Calculated properties

CsHF2 (R-3m) | DFT (PBEsol) | formation energy per atom: -2.3 eV/atom [experiment: CsHF2 (I4/mcm): formation enthalpy = -904.2 kJ/mol (298 K)]
tetragonal CaSrSb (I4/mmm), pressurized to 4 GPa | LDA+SOC (remark: without LO-TO splitting) | highest optical phonon frequency at Γ: 232 cm^-1